Calculated properties

We ran vdW-DF-C09 on a (110)-oriented Rb$_4$CsBr$_5$ surface (I4/mmm) (film thickness 13.9 Å) (remark: doubtful: it includes the strain energy of another functional's geometry) and found that its surface energy σ is 0.19 J/m^2. We ran EAM (force field) on a (010)-oriented Ag$_3$Au$_2$ surface (Immm) (film thickness 4.1 Å) and found that its surface energy σ is 1.02 J/m^2. We ran HISS on the (110) surface of LiTaIrAl (F-43m) (19.4 Å film) (remark: doubtful: it includes the strain energy of another functional's geometry) and found that its surface energy σ is 2.81 J/m^2. We ran rev-vdW-DF2 on the (0001) surface of RhAl3 (P63/mmc) (11.6 Å film) (remark: doubtful: it includes the strain energy of another functional's geometry) and found that its surface energy σ is 1.53 J/m^2.